Simulation summary

Formula	Symmetry	Case	Functional	Result	experiment
ZrSe₂S	P2₁/m, no. 11	-	r2SCAN+rVV10	D_calc 5.13 g/cm3; energy above the convex hull of competing phases -22 meV atom⁻¹; cohesion energy 4.95 eV/atom	-
ReTcB₄(101) surface	Pmmn, no. 59	-	r2SCAN	γ_surf 3.2 J/m2	-
Sn₂As	P3̄m1, no. 164	-	r2SCAN+rVV10	magnetization M 0.0 μ_B/atom	-
cubic perovskite cesium magnesium fluoride	-	-	HSE06	E_f -3.3 eV/atom	-
K₃AgAl₄O₈(201) surface	P2₁, no. 4	-	r2SCAN+rVV10	ionization energy 3.7 eV	-
LaWB4	Pbam	(010) surface	r2SCAN	vacuum work function 3.4 eV	-
GaSnNbO₆	Pna2₁, no. 33	-	Meep, on r2SCAN with the gap of HSE06	polarization extinction ratio (PER) of the wire grid at 193 nm 36.4 dB; wire-grid transmission for the passed polarisation at 193 nm 25 %	-
ordered SnSe₀.₅S₀.₅	Pmn2₁, no. 31	-	r2SCAN	average volume per atom 27 Å³/atom	-
Be₄S₅	C2/c, no. 15	-	r2SCAN	E_f -1.0 eV/atom	-
Ge₂Si₃As	R3̄m, no. 166	-	r2SCAN+D4	magnetization M 0.0 μ_B/atom	-
RbLuYSbO₆	C2, no. 5	-	r2SCAN	magnetization M 0.0 μ_B/atom	-
Cd2PI	I-42d	-	an optimally tuned hybrid with spin-orbit coupling	calculated energy gap 2.2 eV	-
WMoSe2S2	P-3m1	(0001) surface	r2SCAN+rVV10	γ_surf 0.2 J/m2	-
barium germanate	P6₃cm, no. 185	-	HSE06	calculated energy gap 5.7 eV	-
ScHfOs₂	Fm3̄m, no. 225	-	r2SCAN	modulus of rigidity 103 GPa; Young's modulus 265 GPa	-
rhombohedral aluminum fluoride	-	temperature: 300	HSE06	lattice thermal conductivity along the most conductive direction at room temperature from the Boltzmann transport equation with HSE06 20.27 W/m·K; mean phonon thermal conductivity κph at room temperature for isotopically pure material (Boltzmann transport, HSE06) 17.98 W/m·K; 4-phonon scattering normalised by total scattering for heat-transporting modes at room temperature (phonon Boltzmann equation, HSE06 hybrid DFT) 8.7 %; κ-weighted median phonon MFP (HSE06, BTE, 300 K) 9.3 nm; HSE06 lattice thermal conductivity in the a direction at room temperature from the phonon BTE 16.83 W/m·K; BTE-calculated LTC along the b axis at room temperature using HSE06 16.83 W/m·K	AlF3 (phase not stated): thermal conductivity = 0.31 W/(m K) (cross-plane, 0.194-0.544 um film on sapphire)